Task: estimate the HSE06 result for Hf3ZrNb2N6 (space group P-6m2).
Answer: electronic density of states near the Fermi level (within about 0.4 eV) 0.281 states/eV per atom

Task: estimate the GGA-PBEsol result for Zr4CoPd (space group #123) (remark: without LO-TO splitting).
Answer: maximum zone-center phonon frequency (no LO-TO splitting) 223 cm^-1

Task: estimate the rev-vdW-DF2 result for SnS2 (space group #137).
Answer: V/N 25.9 Å^3/atom

Q: What does mBEEF give for CaNiGeSi2 (space group I4mm)?
A: The electronic density of states near the Fermi level (within about 0.2 eV) is 0.281 states/eV per atom.

Task: estimate the r²SCAN result for Cs2AuAs (space group #63) ((001) in-plane biaxial strain of +1.5%).
Answer: lowest zone-centre optic mode frequency (negative when imaginary) 32.44 cm^-1

Task: estimate the optPBE-vdW result for HgZnSSe (space group #160) ((0001) in-plane biaxial strain of -1%).
Answer: strain-induced change in total energy 1.450 meV atom⁻¹ and average in-plane stress (tensile positive) -0.842 GPa

Task: estimate the r²SCAN+SOC result for Fe3GaSi2 (space group P6/mmm).
Answer: electronic density of states near the Fermi level (within about 0.4 eV) 0.356 states/eV per atom, maximum atom-resolved spin moment 1.998 μ_B and largest orbital moment magnitude on any atom 0.044 μ_B

Task: estimate the GGA-PBEsol result for La2CuAuZn4SnGe (space group Amm2).
Answer: V/N 19.8 Å^3/atom

Q: What does HSE06 give for KRb3Pd2H4 (space group #38) (-1.6% strain applied along the [010] axis)?
A: The calculated electronic band gap is 1.56 eV.

Task: estimate the r²SCAN result for HfZrGe (space group #129).
Answer: electronic density of states near the Fermi level (within about 0.2 eV) 0.591 states/eV per atom, Drude ħω_p (rms average over x, y and z) 3.987 eV, basal-plane Drude plasma energy ħω_p 4.312 eV, Drude plasma energy ħω_p along the c axis 3.242 eV, directionally averaged resistivity–mean free path product 15.21 10⁻¹⁶ Ω m² and ρλ figure of merit for basal-plane transport 13.26 10⁻¹⁶ Ω m²

Task: estimate the r²SCAN result for D019 Fe3Ga (space group #194) ((10-10) in-plane biaxial strain of -0.8%).
Answer: lowest zone-centre optic mode frequency (negative when imaginary) -48.50 cm^-1

Task: estimate the HISS+SOC result for TaZn2Al (space group #123).
Answer: calculated electronic band gap 0.00 eV

Task: estimate the HSE06 result for ScIn2GaN4 (space group #12).
Answer: calculated electronic band gap 1.97 eV

Q: What does GGA-PBEsol give for Ba2MgB2S6 (space group C2/m)?
A: The low-frequency dielectric constant is 12.9.

Task: estimate the GGA-PBEsol result for TiVPd2Si4 (space group P4/mmm).
Answer: elastic tensor component C33 198.4 GPa, elastic tensor component C44 27.65 GPa, ν (Hill average) 0.427, polycrystalline longitudinal elastic wave velocity vl 5.637 km/s, isotropic aggregate VS 2.012 km/s and Debye temperature ΘD from the average sound velocity 286.1 K

Task: estimate the r²SCAN result for Ba3OTe2 (space group #164).
Answer: V/N 34.9 Å^3/atom